DFT results

ordered In<sub>0.25</sub>Al<sub>0.75</sub>N (space group Pm), neutral N-site vacancy (V<sub>N</sub>) (site 4 of 8), 32-atom cell by PBEsol -> computed largest energy gap near the Fermi level 2.474 eV, computed energy gap between occupied and unoccupied states 0.000 eV
ZrTi4NbN6 (space group P3m1), neutral Ti vacancy (site 3 of 4), 48-atom cell by optB88-vdW (remark: doubtful: the cells may differ in a second way, such as a distortion that only some of them made, so their differences needn't come from the stated change) -> DOS within ~0.4 eV of E<sub>F</sub> 0.395 states/eV per atom
CsCrVCl<sub>6</sub> (space group P312) by r2SCAN (remark: doubtful) -> electron effective mass m* 6.46 mₑ
Mg<sub>2</sub>TaN<sub>3</sub>, (100) film, about 10 Å thick ({11-20} on the underlying hexagonal axes), with Zn for the outermost Mg by HSE06 -> EA 2.97 eV
Sr3Ta2O7 (space group I4/mmm), neutral O vacancy (site 3 of 3), 24-atom cell, from the pure elements by r2SCAN -> ΔE<sub>f</sub> 6.39 eV
MoO3-II (space group P21/m) by rVV10 -> computed largest energy gap near the Fermi level 1.858 eV, computed energy gap between occupied and unoccupied states 1.858 eV [experiment: MoO3 (Pnma): optical gap 3.05 eV (direct edge, optical spectra)]
ordered Hg<sub>0.2</sub>Zn<sub>0.8</sub>S<sub>0.4</sub>Te<sub>0.6</sub> (space group Cm), (010) facet, 8.3 Å film by vdW-DF3-opt1 -> EA 4.04 eV
rock-salt SnSe (space group Fm-3m), Co substituting for Sn, 3.7% Co by PBEsol+DMFT -> largest paramagnetic-state d-shell local moment at long times 1.820 μB, largest unscreened (instantaneous) d-shell local moment 1.902 μB
CdZn<sub>2</sub>S<sub>2</sub>Se (space group R3m), (11-20) facet, 3.9 Å film by PBEsol -> EA 3.50 eV
Fe<sub>3</sub>CoNi (space group P4mm), (110) facet, 3.5 Å film by HISS (remark: doubtful) -> spin polarisation near the Fermi level 90.85 %
niobium pentaiodide (space group P2<sub>1</sub>/c) by HSE06+D3(BJ) -> computed largest energy gap near the Fermi level 0.891 eV, computed energy gap between occupied and unoccupied states 0.891 eV [experiment: NbI5 (phase not stated): band gap 1.0 eV]
gadolinium diboride (space group P6/mmm), (11-20) facet, 8.2 Å film by PBEsol -> average nearest-neighbour interatomic distance 2.035 Å, separation of the film's two opposite outermost atomic planes 6.830 Å, minimum nearest-neighbour distance 1.617 Å
TlMnVBr<sub>6</sub> (space group P312) by LDA -> DOS within ~0.4 eV of E<sub>F</sub> 0.480 states/eV per atom, spin polarisation near the Fermi level 99.98 %, maximum local spin moment 4.284 μB
InAlNSb (space group P3m1), (11-20) surface, 7.8 Å film by TM -> EA 4.52 eV
Pd<sub>3</sub>Ni<sub>3</sub>GeSi<sub>2</sub> (space group P31m) by r2SCAN -> DOS within ~0.4 eV of E<sub>F</sub> 0.263 states/eV per atom
Tl<sub>2</sub>HgGeTe<sub>4</sub> (space group I-42m), (100) facet, 12.5 Å film by PBEsol -> ionization potential 4.98 eV
Cs<sub>3</sub>H<sub>2</sub>F (space group P-3m1), neutral H-site vacancy (V<sub>H</sub>), 24-atom cell by r2SCAN -> net spin magnetisation per cell 1 μB, maximum local spin moment 0.024 μB
Zr<sub>2</sub>ScIr<sub>6</sub>Co<sub>3</sub> (space group C2/m) by r2SCAN+rVV10 -> DOS within ~0.4 eV of E<sub>F</sub> 0.794 states/eV per atom, spin polarisation near the Fermi level -14.24 %, maximum local spin moment 2.048 μB
MgTiIrPt (space group I-4m2) by r2SCAN -> volume 15.0 Å³/atom
Rh<sub>2</sub>In<sub>3</sub>, (0001) film, about 11 Å thick by PBEsol -> DOS within ~0.2 eV of E<sub>F</sub> 0.547 states/eV per atom
Zr2NiAl8 (space group P4/mmm), neutral Zr interstitial, 44-atom cell by HSE06 -> DOS within ~0.4 eV of E<sub>F</sub> 0.309 states/eV per atom
GaAl<sub>2</sub>N<sub>3</sub>, (010) film, about 14 Å thick ({110} on the underlying cubic axes), with In for the outermost Al by r2SCAN -> ionization potential 5.41 eV
ordered CoGa<sub>0.8</sub>Al<sub>0.2</sub> (space group P4/mmm), (110) facet, 6.0 Å film by LDA -> DOS within ~0.2 eV of E<sub>F</sub> 0.937 states/eV per atom
Hf<sub>2</sub>AgCu (space group P4mm), neutral B interstitial defect (B<sub>i</sub>), 32-atom cell, from the pure elements by HSE06 (remark: doubtful: it includes the strain energy of another functional's geometry) -> ΔE<sub>f</sub> 0.69 eV
Sr<sub>2</sub>Al<sub>7</sub>Si (space group P-4m2), neutral Al-site vacancy (V<sub>Al</sub>) (site 4 of 5), 40-atom cell by rMS-RPBEl -> DOS within ~0.4 eV of E<sub>F</sub> 0.296 states/eV per atom
calcite-type indium borate (space group R-3c) by mBJ -> directional harmonic mean hole mass ⟨1/m<sub>h</sub>*⟩⁻¹ 1.849 mₑ
FePt<sub>2</sub>Au, (11-20) film, about 8 Å thick by HSE06 -> computed energy band gap 0.00 eV
CsCu<sub>2</sub>Cl<sub>2</sub>I (space group P2<sub>1</sub>/m) by r2SCAN -> heat of formation -1.10 eV per atom
CdHgS2 (space group I-42d), neutral Cu interstitial, 32-atom cell by HSE06 -> computed largest energy gap near the Fermi level 1.304 eV, computed energy gap between occupied and unoccupied states 0.000 eV
ordered Al<sub>0.75</sub>In<sub>0.25</sub>O (space group Amm2) by PBEsol -> heat of formation -2.17 eV per atom
Zr<sub>6</sub>NiSi<sub>5</sub> (space group C2/m), close pair by HISS -> DOS within ~0.4 eV of E<sub>F</sub> 0.428 states/eV per atom
Zn2ZrTi2SnO10 (space group Cm) by PBEsol -> volume 12.3 Å³/atom